Computed values

RuCl2(CO)3 on CsCl-type RuSi(110) terminated by both Ru and Si was studied in rev-vdW-DF2, where its d(Ru–Cl) in the adsorbate equals 2.54 angstrom.
Within rev-vdW-DF2, Ru(C2H5)Cl(CO)3 adsorbed on the (100) facet of RuAl with Al as the terminating layer (remark: some starts fell apart, so it may be short-lived) is found to have a d(Ru–Cl) in the adsorbate of 2.56 angstrom.